First-principles data

At the r²SCAN+U+rVV10 level, MgMnCl<sub>4</sub> (Fdd2, No. 43) shows a largest local moment of 4.48 μ_B, a saturation magnetic polarisation J<sub>s</sub> of 0.00 T and an energy by which FM order is favored over the best competing order of -17 meV per magnetic atom.

At the r²SCAN+U level, SrNi3O6 (C2/m) shows a largest local moment of 1.66 μ_B, a saturation magnetic polarisation J<sub>s</sub> of 0.00 T and an energy by which FM order is favored over the best competing order of -4.9 meV per magnetic atom.

According to r2SCAN, MnNiSn (F-43m, No. 216) has a largest local moment of 3.83 μ_B, a saturation magnetic polarisation J<sub>s</sub> of 0.85 T, an unsigned degree of spin polarisation at E<sub>F</sub> of 17 % and an energy by which FM order is favored over the best competing order of 86 meV per magnetic atom.

According to r2SCAN, Mn<sub>3</sub>RhIr<sub>4</sub> (Cmmm, No. 65) has a largest local moment of 3.45 μ_B, a saturation magnetic polarisation J<sub>s</sub> of 0.27 T, an unsigned degree of spin polarisation at E<sub>F</sub> of 46 % and an energy by which FM order is favored over the best competing order of -196 meV per magnetic atom.

At the r2SCAN level, VMn<sub>2</sub>As (Fm-3m, No. 225) shows a largest local moment of 3.45 μ_B, a saturation magnetic polarisation J<sub>s</sub> of 0.87 T and an unsigned degree of spin polarisation at E<sub>F</sub> of 71 %.

At the r2SCAN level, U<sub>4</sub>Ru<sub>7</sub>Ge<sub>6</sub> (Im-3m, No. 229) shows a largest local moment of 1.87 μ_B, a saturation magnetic polarisation J<sub>s</sub> of 0.27 T, an unsigned degree of spin polarisation at E<sub>F</sub> of 60 % and an energy by which FM order is favored over the best competing order of 25 meV per magnetic atom.

At the PBE level, Li<sub>5</sub>Co<sub>2</sub>Cr<sub>3</sub>O<sub>10</sub> (P-1, No. 2) shows a largest local moment of 2.27 μ_B, a saturation magnetic polarisation J<sub>s</sub> of 0.20 T and an energy by which FM order is favored over the best competing order of -76 meV per magnetic atom.

At the PBE level, CrO(OH) (Pnma, No. 62) shows a largest local moment of 2.30 μ_B, a saturation magnetic polarisation J<sub>s</sub> of 0.00 T and an energy by which FM order is favored over the best competing order of -20 meV per magnetic atom.

According to PBE, EuOs<sub>4</sub>B<sub>4</sub> (P4<sub>2</sub>/nmc, No. 137) has a largest local moment of 6.42 μ_B, a saturation magnetic polarisation J<sub>s</sub> of 0.00 T, an unsigned degree of spin polarisation at E<sub>F</sub> of 0.0 % and an energy by which FM order is favored over the best competing order of -2 meV per magnetic atom.

According to PBE, MnPtZn2 (Fm-3m) has a largest local moment of 3.58 μ_B, a saturation magnetic polarisation J<sub>s</sub> of 0.74 T, an unsigned degree of spin polarisation at E<sub>F</sub> of 10 % and an energy by which FM order is favored over the best competing order of 110 meV per magnetic atom.

According to r2SCAN, TbCr<sub>2</sub>Si<sub>2</sub> (I4/mmm, No. 139) (remark: 4f moments left out) has a largest local moment of 2.89 μ_B, a saturation magnetic polarisation J<sub>s</sub> of 0.00 T, an unsigned degree of spin polarisation at E<sub>F</sub> of 0.0 % and an energy by which FM order is favored over the best competing order of -337 meV per magnetic atom.

According to PBE, K<sub>2</sub>Ni<sub>2</sub>CrF<sub>9</sub> (P4mm, No. 99) has a largest local moment of 2.29 μ_B, a saturation magnetic polarisation J<sub>s</sub> of 0.00 T, an unsigned degree of spin polarisation at E<sub>F</sub> of 0.0 % and an energy by which FM order is favored over the best competing order of -85 meV per magnetic atom.

According to r2SCAN, Ba<sub>13</sub>Ni<sub>2</sub>Zn<sub>4</sub> (Immm, No. 71) has a largest local moment of 0.30 μ_B, a saturation magnetic polarisation J<sub>s</sub> of 0.04 T and an unsigned degree of spin polarisation at E<sub>F</sub> of 4 %.

At the r2SCAN level, Na<sub>2</sub>FeGeS<sub>4</sub> (I-4, No. 82) shows a largest local moment of 3.30 μ_B, a saturation magnetic polarisation J<sub>s</sub> of 0.25 T and an energy by which FM order is favored over the best competing order of 4 meV per magnetic atom.

At the r2SCAN level, Li<sub>8</sub>GdCu (P4/mmm, No. 123) shows a largest local moment of 7.29 μ_B, a saturation magnetic polarisation J<sub>s</sub> of 0.00 T, an unsigned degree of spin polarisation at E<sub>F</sub> of 0.0 % and an energy by which FM order is favored over the best competing order of -32 meV per magnetic atom.

At the r²SCAN+U level, CsLi<sub>2</sub>FeF<sub>6</sub> (Immm, No. 71) shows a largest local moment of 4.11 μ_B, a saturation magnetic polarisation J<sub>s</sub> of 0.00 T and an energy by which FM order is favored over the best competing order of -2 meV per magnetic atom.